crystal; symmetry; functional; remark; enthalpy of mixing ΔH_mix from the P1 end members Rb2Na2ZrS3Se and K2Na2ZrS3Se [meV per atom]
KNa2RbS3SeZr; Cm; PBEsol; doubtful: the cell and its end members may not have kept one structure; -1.387